formula  system  functional  remark  result
ZnO (zinc oxide)  substitutional K on the Zn site  DD-RSH-CAM  -  off-center distance of the K dopant, charge state +1 0.15 Å
NaCl-type CaO with 1 Mg substituted for Ca per 16 formula units  stress-free, space group Im-3m  r2SCAN+rVV10  not checked against measurements  mean Ca–X distance (X = bonded atom) 2.379 Å; shortest Ca bond length 2.355 Å; Ca-site ECoN 6; maximum displacement d_max of Ca from its ideal site 0.03 Å; mean Mg–X distance (X = bonded atom) 2.279 Å; shortest Mg bond length 2.279 Å
H:In₀.₅Ga₀.₅P(001)-2×2  reaction Ga(C2H5)3(g) + H* → Ga(C2H5)2* + C2H6(g) (exchange with a surface group; the molecule's C atom bonds to the surface group's H atom, and the rest of the molecule stays on the surface) at a surface P atom, one H per dimer, 1.28 nm² cell  HSE06-D3(BJ)//r2SCAN+rVV10  not checked against measurements; one random arrangement of the alloy  adsorption energy of the reactant before it reacts (negative values mean binding) -1.51 eV; energy of the separated products relative to the separated reactants -1.43 eV; energy change from separated reactants to products still adsorbed on the surface -1.79 eV; desorption energy of the gas-phase product 0.36 eV
monoclinic ZrO₂  As_O defect, 3-fold Zr-coordinated O site, mean distance 2.09 Å, total magnetic moment 1 μB for q = +6 and 0 μB for q = +5, metastable configuration for q = +6  r²SCAN  it has rearranged away from the named sites; one charge is never the lowest (negative U); an unsure charge correction; one charge would lose its carrier to a band; the host also self-traps holes; such barriers missed their lab check, and real ones can be far lower  classical activation energy for hole capture at charge +5, from the CC diagram 0.69 eV
amorphous indium gallium oxide with an atomic In:Ga ratio of 3:1  In atom (with a share of the trapped electrons; neighbours O at 2.06, 2.10, 2.24 and 2.32 Å; nearest metal In at 2.66 Å; 5.21 Å from the defect) at interstitial H (charge -1; as a hydroxyl; nearest metals In at 2.5 Å, In at 2.5 Å, In at 2.8 Å, In at 3.0 Å and In at 3.3 Å)  r2SCAN ΔSCF  not checked against measurements; a learned potential made the glass; it may ionize in a larger cell; metals trap two of the electrons, and in HSE06 such forms are almost never as stable as charge +1; includes a lasting rearrangement of the glass; without the cell's charged background, about 0.2 eV higher per unit of positive charge  In 3d chemical shift in binding energy, referenced to the average of all In sites in the defect-free film -0.35 eV
beta-Si₃N₄ (0001) (clean surface)  surface Si atom (bonded to 3 N, and to N of the adsorbate; 0.3 Å below the adsorbate-free surface's top heavy atom) beside intact adsorbed N2O, surface concentration Γ = 0.67 nm⁻²  r2SCAN ΔSCF on r2SCAN+rVV10 geometries  its lab check passed, but had no case like this; the surface is metastable, as it has a lower form  binding energy E_b of the silicon 2p3/2 level with respect to the vacuum level of the surface without adsorbates (calibrated to one measured line) 107.36 eV; Si 2p3/2 core-level shift with respect to the substrate line 0.55 eV; initial-state contribution to the Si 2p3/2 core-level shift relative to the substrate peak 0.65 eV; screening component of the substrate-referenced silicon 2p3/2 binding-energy shift -0.10 eV
hydroxylated HfO₂(1̄11) (monoclinic) with 2.3 terminal OH, 2.3 bridging OH and 2.3 H₂O per square nanometre  reaction O-H* + InMe3 → O-InMe2* + CH4 (first ligand exchange), in-plane supercell area 1.31 nm²  r2SCAN+rVV10  -  transition-state interatomic distance of the H–C bond made in the reaction 1.41 Å; transition-state interatomic distance of the In–O bond made in the reaction 2.17 Å; R(O-H) in the transition-state geometry, bond broken 1.24 Å; R(In-C) in the transition-state geometry, bond broken 2.45 Å; lower bound on the imaginary mode frequency at the first-order saddle point 1057 cm-1
unfunctionalized AlN(101̄0)  ordered monolayer of the amine C4H11N (R-NH2 → RNH2*, R = butyl), 3.24 molecules per square nanometre, with 1 in the computational cell  r2SCAN+rVV10 on rev-vdW-DF2 geometries  not checked against measurements; protons moved, so the layer isn't quite the equation's product  energy change per molecule on reaction of the gas with the uncoated surface (negative if energy is released) -2.94 eV